Computed values

CsRb2InBr2Cl2 (P2/m) by PET-OMat-S (machine-learned potential) (remark: doubtful: the cell and its end members may not have kept one structure) => energy relative to the composition-weighted average of CsRb<sub>2</sub>InBr<sub>4</sub> and CsRb<sub>2</sub>InCl<sub>4</sub> in their P2/m forms 12.84 meV/atom